Simulation summary

1. BeCd2ZnTe4 (space group No. 160), +1% (0001) biaxial strain: r²SCAN energy relative to the unstrained cell 1.530 meV/atom, mean in-plane stress, positive in tension 0.794 GPa
2. ordered Sn0.625Si0.375 (space group No. 8): HSE calculated band gap 0.38 eV
3. SrPb2Br5Cl (space group No. 8): B1WC calculated band gap 4.35 eV
4. Mn2CoAl (space group No. 216), +3% (110) biaxial strain, out-of-plane dimension fixed: GGA-PBEsol (remark: doubtful) lowest optical phonon at the zone centre (negative if imaginary) 226.1 cm⁻¹